We ran r²SCAN on vacancy-assisted Ta migration in Al1 N1 Ti2 (space group P6$_{3}$/mmc, #194) (on Al's site, paired with a vacancy of Al) and found that its Bader charge on Ta at the saddle point is -1.17 e, its Ta magnetic moment at the saddle point is 0 μB, its relaxation volume at the saddle point is 1.7 Å^3, its minimum Ta-Ti distance at the transition state is 2.58 Å and its minimum Ta-Al distance at the transition state is 2.63 Å. We ran r2SCAN on r2SCAN+rVV10 geometries on a Ta atom (bonded to 5 F and H) of intact adsorbed TaF5 on Si(111) with a full monolayer of H, one bound to each top Si atom (coverage 0.87 per nm²) and found that its Ta Bader charge (ground state) is 3.08 e.